Computed values

r2SCAN meta-GGA predicts that orthorhombic NbW2Mo9 in #71 (+0.75% biaxial strain in the (010) plane) has a d_max from W to its first coordination shell of 2.761 Å and a strain component in the direction normal to (010) of -0.660 %. WC gives trigonal PtTeSe in #156 (remark: doubtful: it relaxed to a cell whose proportions differ from the given one's by over 8%) a V/N of 21.9 Å3/atom. r2SCAN meta-GGA gives tetragonal RhAl in #123 a DOS within ~0.4 eV of EF of 0.326 states/eV per atom, a polycrystalline shear modulus in the Voigt-Reuss-Hill approximation of 106.0 GPa, a modulus of elasticity (Hill average) of 273.2 GPa, a maximum zone-centre vibrational frequency of the computational cell of 341.0 cm-1, a Voigt-Reuss-Hill Poisson ratio ν_VRH of 0.289 and a polycrystalline P-wave velocity of 6.613 km/s. DFT (PBEsol) gives tetragonal Pd5Cd in #123 a computed energy gap of 0.00 eV. PET-OMat-S (machine-learned potential) predicts that tetragonal Zn4CuSi in #123 has a bulk modulus B of 69 GPa. r2SCAN+D3(BJ)-ATM predicts that CuBS2 in I-42d (remark: without LO-TO splitting) has a highest optical phonon frequency at Γ of 661 cm-1. HSE06 hybrid DFT gives Nb3WSn2 in Amm2 a lowest zone-centre optic mode frequency (negative when imaginary) of 102.2 cm-1. HSE06 hybrid DFT gives rhombohedral In6AlP4As3 in #160 an E_form of -0.37 eV atom⁻¹. HSE06 hybrid DFT gives rhombohedral Sc3In2Al2N7 in #166 (+2% biaxial strain in the (0001) plane, other dimensions held) a computed energy gap of 1.79 eV. DFT (PBEsol) gives orthorhombic ReRh2 in #63 (-1% biaxial strain in the (010) plane) (remark: without LO-TO splitting) a highest optical phonon frequency at Γ of 278 cm-1. HISS predicts that LaNi2Si in R-3m has a lowest zone-centre optic mode frequency (negative when imaginary) of 85.91 cm-1. PET-OMat-S (machine-learned potential) gives tetragonal BaScSb in #129 an E_form of -0.76 eV atom⁻¹.